DFT results

vanadium disilicide (space group P6222, #180), interstitial Br (Br_i) diffusion, at the rate-limiting saddle point for three-dimensional migration, Br adjacent to 2 V and 6 Si, host Si shifted off the lattice sites, while at equilibrium Br replaces one Si and pushes it out
functional: r2SCAN
shortest bromine-vanadium distance: 2.21 Å
shortest bromine-silicon distance: 2.26 Å
Br offset from the closest perfect-lattice Si position (a vacancy): 1.54 Å
Br jump distance: 1.10 Å